First-principles data

PBEsol run on orthorhombic Ag2CuSbSe4 [Fmm2] finished: lattice constant a = 8.101 Å, lattice constant b = 8.117 Å, lattice constant c = 12.16 Å, density = 5.955 g/cm³, mean distance to the nearest neighbour = 2.459 Å
r2SCAN+rVV10 run on trigonal ordered HfS1.5Te0.5 [P3m1] finished: density = 6.536 g/cm³, mean distance to the nearest neighbour = 2.595 Å, lattice constant a = 3.704 Å, lattice constant c = 12.42 Å, mean distance from the Hf site to its 6 nearest neighbours = 2.625 Å
PBEsol+DMFT run on orthorhombic Ir3Ni4 [Imm2] finished: largest lasting moment of a d shell in the paramagnet = 0.261 μB, largest instantaneous moment of a d shell = 1.062 μB, mass enhancement of the quasiparticles = 1.523
HSE06 run on orthorhombic SrMgSn2Se4 [Cmmm], (100)-plane biaxial strain: -1.5% finished: computed band gap = 0.00 eV
r2SCAN run on orthorhombic ordered In0.2Ga0.8Sb [Imm2] (remark: doubtful: the gap is so narrow that the bands may be inverted) finished: hole mass (harmonic mean over directions) = 0.046 m_e
r2SCAN run on tetragonal RuIn2 [P4/mmm] finished: density of states within about 0.4 eV of the Fermi level = 0.451 states/eV per atom, shear modulus (Hill average) = 60.55 GPa, Young's modulus (Hill average) = 154.7 GPa, Poisson's ratio (Hill average) = 0.278, longitudinal speed of sound in a polycrystal = 4.759 km/s, transverse speed of sound in a polycrystal = 2.640 km/s
PBEsol run on tetragonal Au4Cu3Hg [I4/mmm] finished: density = 15.94 g/cm³, mean distance to the nearest neighbour = 2.712 Å, lattice constant c = 15.46 Å, mean distance from the Hg site to its 12 nearest neighbours = 2.857 Å
PBEsol run on hexagonal Ta2Nb2MoP5 [P-6m2] finished: volume = 15.2 Å³/atom
r2SCAN run on cubic MgZrPdCd [F-43m] finished: density of states within about 0.2 eV of the Fermi level = 0.488 states/eV per atom, mean Fermi velocity = 4.435 10⁵ m/s, shear modulus (Hill average) = 35.08 GPa, Young's modulus (Hill average) = 94.78 GPa, elastic constant C11 = 130.8 GPa, elastic constant C12 = 93.67 GPa
r2SCAN run on rhombohedral B5PAs3Sb [R3m], +3% biaxial (10-10) strain at constant perpendicular cell length finished: energy relative to the unstrained cell = 26.80 meV/atom, mean in-plane stress, positive in tension = 9.520 GPa
r2SCAN run on trigonal PbSi5Ge6 [P3m1] finished: lattice constant a = 3.976 Å, lattice constant c = 19.97 Å, density = 4.758 g/cm³, mean distance to the nearest neighbour = 2.430 Å, shortest distance from Ge to its first shell of neighbours = 2.392 Å, longest distance from Ge to its first shell of neighbours = 2.619 Å
mBJ run on orthorhombic Sc2Se2Te [Immm], (001)-plane biaxial strain: +0.5% finished: hole mass (harmonic mean over directions) = 0.295 m_e
rev-vdW-DF2 run on trigonal CuAl2GeO6 [P-3m1] finished: formation energy = -2.10 eV/atom
LDA run on YCu2AlGa [I4mm], at 5 GPa finished: density of states within about 0.2 eV of the Fermi level = 0.512 states/eV per atom
LDA run on cubic Np3Se4 [I-43d], [001] axis strained uniaxially by +2.4% finished: density of states within about 0.4 eV of the Fermi level = 2.727 states/eV per atom, spin polarisation near the Fermi level = 93.28 %, largest spin moment on one atom = 3.770 μB
HSE06+D3 run on orthorhombic SeO2 [P2_12_12_1] (remark: doubtful) finished: mean electron effective mass = 1.24 m_e
PBEsol+DMFT run on V2Ti2O7 [C2/m] finished: largest lasting moment of a d shell in the paramagnet = 1.946 μB, largest instantaneous moment of a d shell = 2.151 μB
r2SCAN+D3(BJ)-ATM run on K3AsS4 [I-43m] finished: volume = 27.3 Å³/atom
HSE06+D3 run on orthorhombic C6H18AlCl3N2 [Pnma], [100] axis strained uniaxially by -1% finished: computed band gap = 7.37 eV
PBEsol run on tetragonal CoPt7 [I4/mmm], (001)-plane biaxial strain: +1.6% finished: lattice constant a = 3.934 Å, lattice constant c = 15.22 Å, density = 20.08 g/cm³, mean distance to the nearest neighbour = 2.707 Å, shortest distance from Co to its first shell of neighbours = 2.687 Å, longest distance from Co to its first shell of neighbours = 2.782 Å
LAK run on orthorhombic AlBiTe [Pnma] finished: median energy of the optical transitions = 3.645 eV
PET-OMat-S (machine-learned potential) run on cubic ZrFeCoGa [F-43m] finished: volume = 13.8 Å³/atom
RPA@r2SCAN run on cubic NaCaAs [F-43m] finished: formation energy = -0.99 eV/atom
HISS run on triclinic C2H7ClN4O4S [P-1] finished: computed smallest direct gap = 5.087 eV
PET-OMat-S (machine-learned potential) run on rhombohedral CoSc2O [R-3m], [0001] axis strained uniaxially by -1% finished: volume = 14.4 Å³/atom
SevenNet-l3i5 (machine-learned potential) run on trigonal Ga3B3As4P2 [P3m1] finished: shear modulus (Hill average) = 38.11 GPa, Young's modulus (Hill average) = 99.17 GPa, elastic constant C11 = 128.9 GPa, elastic constant C12 = 56.06 GPa, elastic constant C13 = 50.55 GPa, elastic constant C33 = 182.7 GPa
HSE06 run on tetragonal UMn2Ge2 [I4/mmm], (001)-plane biaxial strain: +2.4% finished: computed band gap = 0.00 eV; vs observed: unstrained UMn2Ge2 (ThCr2Si2 type, I4/mmm): band gap = 0 eV (a metal, no gap)
PBEsol run on BiVF6 [Fm-3m] (remark: doubtful: the average over energy may be far from the value at the Fermi level itself, and can even change the other way) finished: density of states within about 0.2 eV of the Fermi level = 0.998 states/eV per atom
TM run on monoclinic Nb2Se3 [P2_1/m], (100)-plane biaxial strain: +2.4% finished: density of states within about 0.2 eV of the Fermi level = 0.530 states/eV per atom
r2SCAN run on tetragonal ordered Sr0.5Ca0.5Pt2Sb2 [P4mm], (001)-plane biaxial strain: +1.5% (remark: doubtful) finished: density of states within about 0.2 eV of the Fermi level = 0.492 states/eV per atom, energy relative to the unstrained cell = 2.641 meV/atom
r2SCAN+D3(BJ) run on triclinic C10H15N3S8 [P1] (remark: doubtful) finished: hole mass (harmonic mean over directions) = 7.578 m_e
SevenNet-l3i5 (machine-learned potential) run on tetragonal Mg3LaSc2 [P4/mmm] (remark: doubtful: it relaxed to a cell whose proportions differ from the given one's by over 8%) finished: elastic constant C44 = 31.10 GPa, Poisson's ratio (Hill average) = 0.351, longitudinal speed of sound in a polycrystal = 4.478 km/s, transverse speed of sound in a polycrystal = 2.143 km/s, elastic Debye temperature = 242.1 K